[r²SCAN+rVV10] initially clean amorphous HfO2 after adsorption of 7.5 HF/nm², surface area of 1.20 nm² per cell (remark: a rebuilt layer, which a real surface needn't reach; one patch of a glass that a learned potential made): mean Bader charge before the modification (surface O bonded to 1 H of the added atoms) = -1.31 e, mean Bader charge after the modification (surface O bonded to 1 H of the added atoms) = -1.31 e, mean length of the intact back bonds to Hf before the modification (surface O bonded to 1 H of the added atoms) = 2.043 Å, mean length of the intact back bonds to Hf after the modification (surface O bonded to 1 H of the added atoms) = 2.164 Å